Calculated properties

Within optB88-vdW//r²SCAN+rVV10, bis(ethylcyclopentadienyl)ruthenium adsorbed on methylated amorphous SiO₂ with 2.8 Si-CH₃/nm² and 1.4 OH/nm² (model of SiOCH) (1.45 nm² supercell) (remark: not checked against measurements; one patch of a glass that a learned potential made; the slab may have a lower form) is found to have a molecular adsorption energy (negative if bound) of -1.10 eV.
Hexamethyldisilazane adsorbed on bare Ru(0001) slab (1.01 nm² supercell) was studied in optB88-vdW//r²SCAN+rVV10 (remark: not checked against measurements), where its molecular adsorption energy (negative if bound) equals -0.88 eV.
Tricarbonyl(trimethylenemethane)ruthenium adsorbed on a full inhibitor layer of acetylacetone (enol) (bound by Hacac + NH2* → C5H7O2* + NH3; 3.4 per nm²) on amorphous Si₃N₄ with surface densities of 4.3 NH₂ and 4.3 NH per nm² (1.16 nm² supercell) was studied in r²SCAN+rVV10 (remark: not checked against measurements; one patch of a glass that a learned potential made; the slab has a lower form), where its molecular adsorption energy (negative if bound) equals -0.48 eV.
Bis(ethylbenzene)molybdenum adsorbed on a full inhibitor layer of bis(dimethylamino)dimethylsilane (bound by SiMe2(NMe2)2 → SiC6H17N2* + ½ H2; 2.0 per nm²) on bare Mo(110) slab (1.54 nm² supercell) was studied in rev-vdW-DF2//r²SCAN+rVV10 (remark: not checked against measurements; a structure isn't fully relaxed), where its molecular adsorption energy (negative if bound) equals -0.73 eV.
1,3-diisopropylimidazol-2-ylidene adsorbed on OH-terminated amorphous Al₂O₃ (7.2 OH nm⁻²) (2.22 nm² supercell) was studied in rev-vdW-DF2//r²SCAN+rVV10 (remark: not checked against measurements; one patch of a glass that a learned potential made; the slab has a lower form), where its molecular adsorption energy (negative if bound) equals -1.98 eV.
Within r²SCAN+rVV10, dichlorodimethylsilane adsorbed on bare TiN(100) surface (1.16 nm² supercell) (remark: not checked against measurements) is found to have a molecular adsorption energy (negative if bound) of -1.60 eV.
Within r²SCAN+rVV10, butylphosphonic acid adsorbed on bare Cu(111) slab (1.48 nm² supercell) is found to have a molecular adsorption energy (negative if bound) of -1.35 eV.
Within rev-vdW-DF2//r²SCAN+rVV10, bis(cyclopentadienyl)ruthenium adsorbed on hydroxylated monoclinic ZrO₂(1̄11) facet bearing 4.5 bridging OH groups per square nanometer (1.33 nm² supercell) (remark: not checked against measurements) is found to have a molecular adsorption energy (negative if bound) of -0.71 eV.
Within rev-vdW-DF2//r²SCAN+rVV10, HfCl4 adsorbed on bare a-HfO₂ (1.19 nm² supercell) (remark: this method missed its lab check on desorption; one patch of a glass that a learned potential made; the adsorbed molecule has a nearly broken bond) is found to have a molecular adsorption energy (negative if bound) of -3.18 eV.
H2O adsorbed on a full inhibitor layer of butanethiol (bound by BuSH → C4H9* + S* + ½ H2; 2.7 per nm²) on bare W(110) slab (1.48 nm² supercell) was studied in RPBE//r²SCAN+rVV10 (remark: r2SCAN+rVV10 missed its lab check on layers' densities and losses; includes a rearrangement of the surface), where its molecular adsorption energy (negative if bound) equals -0.09 eV.
Within r²SCAN+rVV10, tetrakis(dimethylamido)hafnium adsorbed on a full inhibitor layer of acetic acid (bound by AcOH + OH* → C2H3O2* + H2O; 3.9 per nm²), less one molecule per cell, on amorphous Ta2O5 with 4.7 OH per nm² (1.27 nm² cell) (remark: not checked against measurements; one patch of a glass that a learned potential made; the slab has a lower form) is found to have a molecular adsorption energy (negative if bound) of -1.53 eV.
Within r²SCAN+rVV10, bis(ethylcyclopentadienyl)ruthenium adsorbed on a full inhibitor layer of acetylacetone (enol) (bound by Hacac + OH* → C5H7O2* + H2O; 2.0 per nm²), less one molecule per cell, on amorphous TiO2 with 4.1 OH per nm² (1.46 nm² cell) (remark: not checked against measurements; one patch of a glass that a learned potential made) is found to have a molecular adsorption energy (negative if bound) of -0.98 eV.